{"formula": "Au2 Sb2 Sn1", "sg": "R-3m", "case": "-1.5% isotropic strain within the (0001) plane", "xc": "r²SCAN", "strain normal to the (0001) plane [%]": 2.545}
{"formula": "corundum-type Mg4Ta2O9", "case": "+1.5% isotropic strain within the (0001) plane", "xc": "HSE06", "strain normal to the (0001) plane [%]": -0.849}
{"formula": "Al6 As1 N5", "sg": "R3", "case": "+1% isotropic strain within the (0001) plane", "xc": "HSE06", "strain normal to the (0001) plane [%]": -0.558}
{"formula": "Hg1 S1 Te3 Zn3", "sg": "R3m", "case": "+1.5% isotropic strain within the (0001) plane", "xc": "r²SCAN", "strain normal to the (0001) plane [%]": -0.967}